{"compound": "InGa3AlN5", "space_group": "R3m", "method": "DFT-LDA", "remark": "doubtful: it includes the strain energy of another functional's geometry", "formation energy [eV per atom]": -0.9}
{"compound": "Al2TaNbO8", "space_group": "Pnc2", "method": "DFT (PBEsol)", "formation energy [eV per atom]": -3.0}
{"compound": "Cu2ZnTiS4", "space_group": "I-42m", "method": "DFT (PBEsol)", "formation energy [eV per atom]": -0.8}
{"compound": "TaNb3P4", "space_group": "P1", "system": "P1 order with 38% unlike pairs", "method": "DFT (PBE)", "formation energy [eV per atom]": -1.0}
{"compound": "HfZr2NbSe8", "space_group": "Pmm2", "method": "DFT (PBE)", "formation energy [eV per atom]": -0.9}
{"compound": "MoSSe", "space_group": "P-3m1", "system": "25% unlike-species pairs, P-3m1 ordering", "method": "PET-OMAD-S+D3(BJ) (machine-learned potential)", "formation energy [eV per atom]": -0.9}
{"compound": "InTe", "space_group": "P-6m2", "method": "r²SCAN+D4", "remark": "doubtful: it includes the strain energy of another functional's geometry", "formation energy [eV per atom]": -0.5, "experiment": "InTe (I4/mcm): formation enthalpy -17.2 kcal/mol, or -0.373 eV/atom (298 K)"}
{"compound": "MgSnO2", "space_group": "P4mm", "method": "SevenNet-l3i5 (machine-learned potential)", "remark": "doubtful: it includes the strain energy of another functional's geometry", "formation energy [eV per atom]": -1.8}
{"compound": "MgCuSn", "space_group": "F-43m", "method": "DFT (PBEsol)", "formation energy [eV per atom]": -0.2}
{"compound": "Sn4PtSe10", "space_group": "P-3m1", "method": "vdW-DF-cx", "remark": "doubtful: it includes the strain energy of another functional's geometry", "formation energy [eV per atom]": -0.4}
{"compound": "LiZnAuSn", "space_group": "F-43m", "method": "DFT-LDA", "formation energy [eV per atom]": -0.3}
{"compound": "Nb3Ta3Al2", "space_group": "R32", "method": "PET-OMAD-S (machine-learned potential)", "formation energy [eV per atom]": -0.2}
{"compound": "Mo3Ni5B2", "space_group": "P4/mbm", "method": "DFT (PBE)", "formation energy [eV per atom]": -0.1}
{"compound": "NiCo2S4", "space_group": "Fd-3m", "method": "DFT (r2SCAN)", "formation energy [eV per atom]": -0.6}
{"compound": "Sn4S5Se3", "space_group": "Pm", "system": "Pm order with 33% unlike pairs", "method": "revTPSS", "remark": "doubtful: it includes the strain energy of another functional's geometry", "formation energy [eV per atom]": -0.4}
{"compound": "W3PtS2Se6", "space_group": "P3m1", "method": "r²SCAN+rVV10", "remark": "doubtful: it includes the strain energy of another functional's geometry", "formation energy [eV per atom]": -0.5}